Computed values

orthorhombic HfSi3O8 (Fmm2)
functional: r²SCAN
density: 2.670 g/cm³
mean distance to the nearest neighbour: 1.635 Å
lattice constant a: 5.444 Å
lattice constant b: 12.90 Å
lattice constant c: 13.84 Å
mean distance from the Hf site to its 4 nearest neighbours: 1.919 Å

orthorhombic CoAgIr intermetallic (Imm2)
functional: GGA-PBEsol
density: 14.19 g/cm³
mean distance to the nearest neighbour: 2.551 Å
lattice constant a: 2.686 Å
lattice constant b: 3.538 Å
lattice constant c: 8.846 Å
mean distance from the Ir site to its 12 nearest neighbours: 2.710 Å

orthorhombic Ta5CrC3N3 (Imm2)
functional: GGA-PBEsol
density: 12.73 g/cm³
mean distance to the nearest neighbour: 2.032 Å
lattice constant a: 5.778 Å
lattice constant b: 9.011 Å
lattice constant c: 5.187 Å
mean distance from the Cr site to its 3 nearest neighbours: 1.931 Å

tetragonal MoWRh3Co3 intermetallic (P-4m2)
functional: GGA-PBE
density: 12.15 g/cm³
mean distance to the nearest neighbour: 2.620 Å
lattice constant a: 3.729 Å
lattice constant c: 7.522 Å
mean distance from the Mo site to its 12 nearest neighbours: 2.667 Å

monoclinic zirconium hafnium oxide ZrHfO4 (P21)
functional: LDA
density: 8.239 g/cm³
mean distance to the nearest neighbour: 2.063 Å
lattice constant a: 5.063 Å
lattice constant b: 5.160 Å
lattice constant c: 5.220 Å
β of the conventional cell: 99.49 °

trigonal Sn8C7Ge (P3m1)
functional: rev-vdW-DF2
density: 6.538 g/cm³
mean distance to the nearest neighbour: 2.232 Å
lattice constant a: 3.622 Å
lattice constant c: 24.74 Å
mean distance from the Sn site to its first shell of neighbours: 2.210 Å

CoPdSi4 (P4/mmm)
functional: GGA-PBEsol
density: 5.465 g/cm³
mean distance to the nearest neighbour: 2.344 Å
lattice constant a: 3.808 Å
lattice constant c: 5.819 Å
mean distance from the Pd site to its 8 nearest neighbours: 2.481 Å

trigonal rubidium silver oxide RbAg3O2 (P-3m1)
functional: GGA-PBE
density: 4.751 g/cm³
mean distance to the nearest neighbour: 2.342 Å
lattice constant a: 5.777 Å
lattice constant c: 5.333 Å
mean distance from the Rb site to its 18 nearest neighbours: 3.828 Å

orthorhombic Sb2B3N5 (Fmm2)
functional: rev-vdW-DF2
density: 4.677 g/cm³
mean distance to the nearest neighbour: 1.585 Å
lattice constant a: 6.499 Å
lattice constant b: 14.43 Å
lattice constant c: 5.239 Å
mean distance from the Sb site to its 3 nearest neighbours: 2.163 Å

orthorhombic iridium ruthenium silicide IrRuSi2 (Pmn21)
functional: GGA-PBE
density: 10.48 g/cm³
mean distance to the nearest neighbour: 2.443 Å
lattice constant a: 2.997 Å
lattice constant b: 5.744 Å
lattice constant c: 6.433 Å
mean distance from the Ru site to its 10 nearest neighbours: 2.667 Å

hexagonal tantalum vanadium nitride TaV2N3 (P-6m2)
functional: GGA-PBEsol
density: 9.797 g/cm³
mean distance to the nearest neighbour: 2.090 Å
lattice constant a: 2.799 Å
lattice constant c: 8.114 Å
mean distance from the V site to its 6 nearest neighbours: 2.072 Å

cubic hafnium titanium selenide HfTi3Se8 (P-43m)
functional: r²SCAN
density: 6.058 g/cm³
mean distance to the nearest neighbour: 2.625 Å
lattice constant a: 6.394 Å
mean distance from the Ti site to its 8 nearest neighbours: 2.752 Å

trigonal Ga2InN2Sb (P3m1)
functional: r2SCAN+rVV10
density: 6.153 g/cm³
mean distance to the nearest neighbour: 2.115 Å
lattice constant a: 3.287 Å
lattice constant c: 11.65 Å
mean distance from the In site to its 3 nearest neighbours: 2.108 Å

hexagonal iron thallium selenide Fe3TlSe3 (P63/m), AFM, alternating (0001) planes
functional: GGA-PBE
density: 6.851 g/cm³
mean distance to the nearest neighbour: 2.570 Å

hexagonal W3NbS4Se4 (P-6m2)
functional: PBE+D3(BJ)
density: 7.990 g/cm³
mean distance to the nearest neighbour: 2.486 Å
lattice constant a: 3.252 Å
lattice constant c: 24.70 Å
mean distance from the Nb site to its 6 nearest neighbours: 2.455 Å

tetragonal calcium indium tantalum oxide Ca2InTaO6 (P4/mmm)
functional: GGA-PBE
density: 5.727 g/cm³
mean distance to the nearest neighbour: 2.138 Å
lattice constant a: 4.068 Å
lattice constant c: 8.266 Å
mean distance from the Ca site to its 12 nearest neighbours: 2.909 Å

L11 NiCu
functional: GGA-PBEsol
density: 9.421 g/cm³
mean distance to the nearest neighbour: 2.474 Å
lattice constant a: 2.474 Å
lattice constant c: 12.20 Å
mean distance from the Ni site to its 12 nearest neighbours: 2.479 Å

Bi3SbS6 (R-3m)
functional: PBE+D3(BJ)
density: 6.242 g/cm³
mean distance to the nearest neighbour: 2.734 Å
lattice constant a: 7.963 Å
lattice constant c: 27.36 Å
mean distance from the S site to its first shell of neighbours: 2.829 Å

orthorhombic ZrTi2Pb2Sn2 intermetallic (Fmmm)
functional: GGA-PBE
density: 8.536 g/cm³
mean distance to the nearest neighbour: 2.962 Å
lattice constant a: 5.883 Å
lattice constant b: 9.857 Å
lattice constant c: 11.26 Å
mean distance from the Pb site to its 9 nearest neighbours: 3.231 Å

rhombohedral Ag3PSe3 (R3c)
functional: GGA-PBE
density: 5.705 g/cm³
mean distance to the nearest neighbour: 2.431 Å
lattice constant a: 11.18 Å
lattice constant c: 9.542 Å
mean distance from the P site to its 3 nearest neighbours: 2.333 Å

ReSeTe (R3m)
functional: PBE+D3(BJ)
density: 10.23 g/cm³
mean distance to the nearest neighbour: 2.581 Å
lattice constant a: 3.298 Å
lattice constant c: 20.30 Å
mean distance from the Re site to its 6 nearest neighbours: 2.623 Å

orthorhombic lead calcium oxide PbCaO2 (Pmma)
functional: GGA-PBE
density: 6.908 g/cm³
mean distance to the nearest neighbour: 2.318 Å
lattice constant a: 4.918 Å
lattice constant b: 4.991 Å
mean distance from the Ca site to its 6 nearest neighbours: 2.567 Å

ZrSi3O8 (P-4m2)
functional: r²SCAN
density: 2.118 g/cm³
mean distance to the nearest neighbour: 1.638 Å
lattice constant a: 5.455 Å
lattice constant c: 7.994 Å
mean distance from the Zr site to its 4 nearest neighbours: 1.932 Å

LaSnPt2 (P4/mmm)
functional: GGA-PBE
density: 12.29 g/cm³
mean distance to the nearest neighbour: 3.055 Å
lattice constant a: 4.868 Å
lattice constant c: 3.693 Å
mean distance from the Pt site to its 12 nearest neighbours: 3.184 Å